Calculated properties

| compound | system | theory | remark | Co 2p3/2 relative binding energy (substrate line set to zero) [eV] |
|---|---|---|---|---|
| bare Co(0001) slab | surface Co atom (bonded to 9 Co, and to O of the adsorbate; 0.1 Å above the adsorbate-free surface's top heavy atom) beside intact adsorbed tricarbonyl(1,3-cyclohexadiene)ruthenium, surface coverage 1.19 nm⁻² | PBEsol ΔSCF on r2SCAN+rVV10 geometries | its lab check passed, but had no case like this; about the mean of a spin-split line | -0.24 |